Simulation summary

Q: What does optB88-vdW give for Hf2PtPd (space group Amm2) (remark: doubtful: it includes the strain energy of another functional's geometry)?
A: The E_form is -0.9 eV/atom.

Q: What does HSE give for NbCoNiSi2 (space group I-4m2) (remark: doubtful)?
A: The E_form is -0.6 eV/atom.

Task: estimate the GGA-PBEsol result for GaAl2As3 (space group Cmc21).
Answer: E_form -0.4 eV/atom

Q: What does HSE give for Mg2Ni3As (space group R-3m)?
A: The E_form is -0.4 eV/atom.